| Formula | Space group | System | Theory | Remark | Result |
|---|---|---|---|---|---|
| O vacancy near the nitrided SiO₂/4H-SiC interface (polar faces) | - | 2.3 Å into the amorphous SiO2 from interface 2, the C face, (000-1), of 4H-SiC against nitrided SiO2, at a site bonded to 2 Si | r2SCAN | one site in one model; not converged with the cell's size; the same calculation in HSE06 missed its lab check | U_eff = E(q+1) + E(q−1) − 2E(q) at q = +1 -0.75 eV |
| a-InGaZnO₄ (low density, 5.53 g/cc) | - | Ga atom (neighbours O at 1.84, 1.86 and 1.89 Å; H at 1.65 Å; nearest metal Zn at 2.86 Å; 1.65 Å from the defect) at an O vacancy holding two H (charge 0; as two H on metals; the missing O was bonded to 1 In and 2 Ga; nearest metals Ga at 1.6 Å, In at 2.2 Å, Ga at 2.5 Å, Zn at 2.9 Å and Ga at 3.6 Å) | HSE06 on r2SCAN geometries | such values missed their lab check; a learned potential made the glass | ⁷¹Ga quadrupolar coupling constant C_Q -9.5 MHz; asymmetry ηQ of the quadrupole coupling tensor 0.72 |
| near-interface O vacancy in Al₂O₃/Al₀.₂₅Ga₀.₇₅N(0001) | - | 2.7 Å into the amorphous Al2O3 from interface 1, the Ga face, (0001), of Al0.25Ga0.75N against Al2O3, total charge +1, reaction: H in the O vacancy → the vacancy + H on a nearby anion | r2SCAN | one path at one site in one model; only H's modes are counted, with one too many at the saddle; not checked against measurements | vibrational zero-point term in the forward activation barrier for ¹H -0.039 eV; change in forward barrier height due to zero-point energy, deuterated -0.028 eV; ZPE(transition state) − ZPE(final state) for hydrogen -0.096 eV; ZPVE correction to the reverse reaction barrier with D -0.068 eV; ZPE(final state) − ZPE(initial state), H isotope 0.057 eV; change in reaction energy due to zero-point energy, deuterated 0.040 eV |
| Pu2C3-type dilanthanum tricarbide | - | r2SCAN structure | PBEsol | - | areal ballistic conductance for transport normal to the (001) plane 0.171 ×10¹⁵ S/m²; areal ballistic conductance for transport normal to the (110) plane 0.173 ×10¹⁵ S/m²; areal ballistic conductance for transport normal to the (111) plane 0.173 ×10¹⁵ S/m² |
| rearranged form of bare β-Ga2O3(010), after replacing 2.9 O per nm² by 2 Cl each | - | reaction O(surface) + 2 HCl(g) → 2 Cl(surface) + H2O(g), 1.37 nm² cell | RPBE//r2SCAN+rVV10 | not checked against measurements; a rebuilt layer, which a real surface needn't reach | average ΔE of reaction over the coverage range from zero to the present coverage -1.51 eV; average ΔE of reaction over the coverage range from 0.7 per nm² to the present coverage -1.33 eV |
| reaction MoO2(CH3C(O)CC(CH3)O)(acac)* → MoO2(acac)* + CH3C(O)CC(CH3)O* on Mo(110) | - | acac: acetylacetonate | r2SCAN+rVV10//rev-vdW-DF2 | the same calculation in rev-vdW-DF2 missed its lab check; close to its periodic image, so may depend on the cell's size; the barrier may be too low, as DFT didn't follow the whole path; the barrier may be far too high, as the path may not begin at the reactant's lowest pose | activation energy (Ea) relative to the adsorbed reactant state 0.92 eV |
| gas-phase reaction RuO4 + Si(OH)2(OSiH3)2 → RuO3(OSi(OH)(OSiH3)2)(OH) | - | second reactant: a molecular model of a geminal silanol; surface modeled: silica | ωB97X-D3(BJ) | - | q_Hirshfeld(Ru) in the first reactant 1.07 e; length of the hydrogen–oxygen bond that reacts in the second reactant 0.96 Å; Mayer's bond order for the reacting hydrogen-oxygen bond in the second-listed reactant 0.93 |
| H-loss channel forming YCl₂⁻ in DEA to gaseous YHCl₂ | - | - | B2GP-PLYP-D3(BJ)//ωB97X-D3(BJ) | not checked against measurements | thermochemical onset at 0 K 1.33 eV |
| reaction Al(Me-amd)(CH3)* → Al(CH3)* + Me-amd* on Ni(111) | - | Me-amd: N,N'-dimethylacetamidinate | rev-vdW-DF2 | this method missed its lab check | activation energy (Ea) relative to the adsorbed reactant state 0.47 eV |
| the gas-phase dissociation Fe(C2H4)(CO)3 → Fe(C2H4)(CO)2 + CO | - | - | ωB97M-V//ωB97X-D3(BJ) | not checked against measurements; a ground state's spin is unsure | D_0 0.97 eV |
| carbon | #227 | vacancy (V(C)), in its lowest form at each charge | r2SCAN | the spin is unsure | relaxation volume ΔV_rel of the 0 charge state 0.8 Å³; (dE_f/dε_∥)_min over orientations, (001) biaxial strain, tension positive, q = 0 -112 meV/%; upper bound over defect orientations of the formation energy change per unit tensile biaxial strain in the (001) plane, defect charge 0 -7 meV/%; strain derivative of the defect formation energy for uniaxial stress along [110] (tensile strain positive), charge state 0, minimum over defect orientations -55 meV/%; strain sensitivity of the defect formation energy under [110] uniaxial tensile stress, signed maximum over orientations (q = 0) -3 meV/% |
| anatase TiO2 | - | (112) film at +2% biaxial strain, space group C2/c, the ideal anatase cell's axes a ≤ b, single domain at 0 K and fixed strain | PBEsol | the same calculation in r2SCAN+rVV10 missed its lab check | directionally averaged static relative permittivity εr 57.9; out-of-plane static κ 53.0; static κ along the a axis 71.1; total (electronic + ionic) dielectric constant along b 71.1; static dielectric constant along c 31.5 |
| gas-phase dissociation Hdmae → dmae + H | - | parent molecule: 2-dimethylaminoethanol, dmae: 2-dimethylaminoethoxyl radical | PBE0-D3(BJ)//ωB97X-D3(BJ) | not checked against measurements | D_0 4.17 eV |
| amorphous SiO2 with 4.1 OH per nm² | - | reaction Ru(C6H6)(chd) → Ru(C6H6)* + chd (with further changes of bonds; Ru(C6H6)(chd) = (benzene)(1,3-cyclohexadiene)ruthenium), 1.45 nm² cell | HSE06-D3(BJ)//r2SCAN+rVV10 | r2SCAN+rVV10 missed its lab check on barriers; a lower path may exist; one patch of a glass that a learned potential made; other bonds change too; the products lie above the transition state; the slab has a lower form | surface reaction barrier starting from the adsorbed state 1.91 eV; transition-state energy relative to the separated reactants 0.72 eV |
| NiP3 | Im-3 | r2SCAN structure | LAK + Boltzmann transport with a constant relaxation time | the same calculation in r2SCAN missed its lab check on Hall coefficients for a constant mean free path | ordinary Hall effect (OHE) coefficient at 295 K (weak field, negative for electrons) 3.11 ×10⁻¹⁰ m³/C |
| zinc blende Ge₀.₅Si₀.₅ | - | Ta substitutional on Ge (Ta(Ge)), ordered model, charge -1, 2 unpaired electrons | PBEsol | from a small supercell, whose images affect the defect strongly | Ta–Si interatomic distance (4 closest Si neighbours) 2.47 Å; force constant k of the Ta–Si stretch (4 nearest Si atoms) 10.2 eV/Å² |